* substrate-free ZrO$_{2}$ film with a thickness of 6 cation layers, cut parallel to the (001) plane of the polar Pca21 crystal, P ∥ c, 1×2 supercell of area 53 Å², 2 OH⁻/H⁺ adsorbate pairs on the +/− polar faces, 1 Ca on Zr sites plus 1 V_O, dopants in the first cation layer at the + face: r²SCAN on r²SCAN+rVV10 geometries (remark: the same calculation in r2SCAN+rVV10 missed its lab check; the doped film is only metastable; includes a rearrangement of a face with the dopants in the middle) ΔE$_{seg}$(Ca) relative to the middle of the film, < 0 if favorable -0.400 eV per Ca